compound, symmetry, case, theory, conduction band minimum below the vacuum level [eV]
rhombohedral calcium chloride, "R-3m, No. 166", "2D sheet, 3-layer-thick film", DFT (LDA), 2.77